Simulation summary

When an ordered monolayer of the phosphonic acid C6H6F9O3P (R-PO(OH)2 → RPO3H* + ½ H2, R = 1H,1H,2H,2H-perfluorohexyl) on clean (110) facet of RuAl (grafting density 3.19 molecules/nm², 2 per simulation cell) is calculated with rev-vdW-DF2 (remark: r2SCAN+rVV10's magnetism here may be an artefact), the number of gauche bonds in the tails is 0 per cell, the mean number of bonds to the surface is 2 per molecule, the mean bond length from the molecule's O to the surface's Ru is 2.21 Å and the mean bond length from the molecule's O to the surface's Al is 1.91 Å.
When (001)-oriented tetragonal P4mm BaTiO₃ sandwiched between a SrO-terminated SrRuO₃(001) bottom electrode and a SrO-terminated SrMoO₃(001) top electrode, electrodes shorted (17 cation planes thick, ending in TiO2, cubic perovskite SrRuO3 and cubic perovskite SrMoO3 strained to fit the film, abrupt single-domain model, polarized away from the top interface, reached by spontaneous reversal from the opposite polarity, at the interface that the polarization points toward) is calculated with r2SCAN+rVV10 (remark: not checked against measurements), the areal density of contacts from the film's Ti to the electrode's O is 6.4 per nm², the shortest length of contacts from the film's Ti to the electrode's O is 1.82 Å, the mean length of contacts from the film's Ti to the electrode's O is 1.82 Å, the areal density of contacts from the film's O to the electrode's Sr is 25.4 per nm², the shortest length of contacts from the film's O to the electrode's Sr is 2.84 Å and the mean length of contacts from the film's O to the electrode's Sr is 2.84 Å.
When an O atom (bonded to 4 Zn; 3.19 Å from the defect) at an O vacancy holding one H (charge +1; as H on metal; the missing O was bonded to 1 In and 2 Zn; nearest metals Zn at 1.7 Å, Zn at 1.9 Å, In at 2.2 Å, Zn at 3.3 Å and Zn at 3.5 Å) in a-In-Zn-O (cation ratio In:Zn = 1:1) is calculated with LAK on r2SCAN geometries (remark: such values missed their lab check; a learned potential made the glass), the quadrupole coupling C_Q of ¹⁷O is -2.30 MHz.
We ran transition-state theory on HSE06-D3(BJ)//r2SCAN+rVV10 on the reaction O-Co(EtCp)* + H2O → O-Co(OH)* + EtCpH (co-reactant's ligand exchange; following O-H* + Co(EtCp)2 → O-Co(EtCp)* + EtCpH; the grafted Co is bonded to one O and one OH of the surface) on SiO₂(101) surface (α-cristobalite) bearing 4.9 OH/nm² as single silanols (1.63 nm² slab cell) (remark: r2SCAN+rVV10 missed its lab check on barriers; a spin crossing wasn't calculated; the products lie above the transition state) and found that its log10 of the rate of crossing the barrier in s⁻¹ (from the gas at 1 Torr, per free site, 100 °C) is -0.9, its log10 of the rate of crossing the barrier in s⁻¹ (from the gas at 1 Torr, per free site, 200 °C) is -0.3, its log10 of the rate of crossing the barrier in s⁻¹ (from the gas at 1 Torr, per free site, 300 °C) is 0.1 and its log10 of the rate of crossing the barrier in s⁻¹ (from the gas at 1 Torr, per free site, 400 °C) is 0.4.
We ran r²SCAN on the B–Si complex (B(C)–Si(C)) in 4H-silicon carbide (global-minimum configuration found for each charge state) (remark: not checked against measurements) and found that its lowest principal value of the elastic dipole (positive if it expands the crystal) (charge -1, Fermi level at the valence band top) is 27.2 eV, its middle principal value of the elastic dipole (positive if it expands the crystal) (charge -1, Fermi level at the valence band top) is 28.5 eV and its highest principal value of the elastic dipole (positive if it expands the crystal) (charge -1, Fermi level at the valence band top) is 33.1 eV.
We ran HSE06 (relaxed in HSE06) on F on O's site in amorphous InGaZnO4 (at an O site originally bonded to Ga at 1.82 Å, Zn at 2.01 Å, In at 2.11 Å) (remark: a learned potential made the glass; not checked against measurements; one site in one model; includes a lasting rearrangement of the glass) and found that its Fermi level, counted upwards from the conduction band minimum, at which the ion takes two electrons and parts into a neutral O vacancy and a distant ion (charge +1) is 0.31 eV.
We ran LAK with a full core hole on r2SCAN geometries on an O atom (neighbours Zn at 1.90 Å (which has 4 O), Zn at 1.93 Å (4 O), In at 2.11 Å (6 O)) in amorphous mixed oxide of indium, gallium and zinc in the atomic proportions 2:1:3 (quenched sample no. 4, free of defects, convolved with a 1 eV broadening function, energies calibrated on the observed peak of ZnO) (remark: such values missed their lab check; a learned potential made the glass) and found that its onset of the O K-edge absorption (where the cross-section reaches 0.25 Mb) is 531.86 eV, its centroid of the O K-edge absorption (over 528 to 548 eV) is 538.31 eV, its peak energy of the O K-edge absorption (1st of 3 peaks) is 534.3 eV, its peak energy of the O K-edge absorption (2nd of 3 peaks) is 537.0 eV and its peak energy of the O K-edge absorption (3rd of 3 peaks) is 545.5 eV.
We ran HSE06 on an O vacancy in amorphous In-W-Zn oxide (In:W:Zn = 3:1:2) (mean over 3 sites with 3 In + 1 Zn around the O site) (remark: a learned potential made the glass; not checked against measurements) and found that its lowest single-hop barrier (charge +2, the vacancy moves) is 0.55 eV.
We ran r²SCAN on Mn replacing Ni at the coincidence interface joining the Si-terminated (111) face of NiSi₂ to the Ti-terminated (111) face of TiN (interfacial solute density of one atom per 0.88 nm², 7:12 surface cells in coincidence at 10.9°, TiN side strained by -2.8% and -2.8%) (remark: this method missed its lab check; an idealized interface, with no sites tried inside the TiN; the conductor would break within itself first) and found that its Rice-Wang change in the work of separation per solute atom (negative if embrittling) (solute on the NiSi2 fracture surface) is 0.05 eV and its change in the work of separation per area (solute on the NiSi2 fracture surface) is 0.01 J/m².
When a single Sn adatom at an A step (with a square microfacet) of Co(0001) is calculated with RPBE, the distance to the nearest Co atom (at the step's foot) is 2.64 Å, the Bader charge (at the step's foot) is 0.23 e and the magnitude of its Hirshfeld spin moment (at the step's foot) is 0.19 μB.
We ran harmonic transition-state theory on rev-vdW-DF2 on CH₃CH(CH₃)CH₃* → CH₃CH(CH₂)CH₃* + H* on θ-CuAl₂(101) (Al/Cu-terminated) (remark: this method missed its lab check on barriers) and found that its log10 of the forward rate constant in s⁻¹ (200 °C) is -3.6, its log10 of the forward rate constant in s⁻¹ (300 °C) is -0.8, its log10 of the forward rate constant in s⁻¹ (400 °C) is 1.1, its log10 of the backward rate constant in s⁻¹ (300 °C, per site at unit coverages) is 1.1 and its log10 of the reaction probability per collision from the gas (300 °C) is -13.2.
When an ordered monolayer of the carboxylic acid C3H6O2 (R-COOH → RCOO* + H*, R = ethyl, H* on a surface anion) on bare rutile SnO2(110) (4.66 molecules per nm², 2 per cell) is calculated with BEEF-vdW on rev-vdW-DF2 geometries (remark: this kind of calculation missed its lab check; sensitive to the slab's thickness; such changes were mostly too negative; not every molecule is bonded to the surface; protons moved, so the layer isn't quite the equation's product), the change in work function on coating (the step in the vacuum level, with no band bending) is -2.35 eV.